DFT results

[r2SCAN+rVV10] amorphous phase of Al₂O₃, reaction Al-O + H2 → Al-H + H-O of one molecule with one Al-O bond, at the TS geometry, for one 1.78 Å bond chosen as representative, with 5 O around the Al under attack and 3 Al around the leaving O, at 129° and 136° to the bond (remark: a learned potential made the glass; other bonds change too; the attacked bond doesn't fully break; a higher saddle may lie on the way): Bader charge of the attacked Al = 2.51 e, Bader charge of the leaving O = -1.52 e, Bader charge of the molecule's attacking H = -0.74 e, Bader charge of the transferred H = 0.61 e